{"compound": "chalcopyrite MgSnAs2", "method": "G0W0@r2SCAN, with spin-orbit coupling where it matters, at 300 K", "density-of-states mass of the electrons by G0W0 [mₑ]": 0.10}
{"compound": "As2Te2Se", "space_group": "#166", "method": "G0W0@r2SCAN, with spin-orbit coupling where it matters, at 300 K", "density-of-states mass of the electrons by G0W0 [mₑ]": 0.14}
{"compound": "Au2GeO3", "space_group": "P212121", "method": "G0W0@r2SCAN, with spin-orbit coupling where it matters, at 300 K", "density-of-states mass of the electrons by G0W0 [mₑ]": 1.82}
{"compound": "Na2TiGeO5", "space_group": "P4/nmm", "method": "G0W0@r2SCAN, with spin-orbit coupling where it matters, at 300 K", "density-of-states mass of the electrons by G0W0 [mₑ]": 4.27}
{"compound": "kesterite Ag2ZnSnTe4", "system": "start: HSE06, carriers: electrons", "method": "G0W0@HSE06, with spin-orbit coupling where it matters, at 300 K", "density-of-states mass of the electrons by G0W0 [mₑ]": 0.10}
{"compound": "YTa3O9", "space_group": "#11", "method": "G0W0@r2SCAN, with spin-orbit coupling where it matters, at 300 K", "density-of-states mass of the electrons by G0W0 [mₑ]": 1.49}
{"compound": "Ag2CdGeSe4", "space_group": "#33", "method": "G0W0@r2SCAN, with spin-orbit coupling where it matters, at 300 K", "density-of-states mass of the electrons by G0W0 [mₑ]": 0.11}
{"compound": "ThTa2O7", "space_group": "#12", "method": "G0W0@r2SCAN, with spin-orbit coupling where it matters, at 300 K", "density-of-states mass of the electrons by G0W0 [mₑ]": 2.07}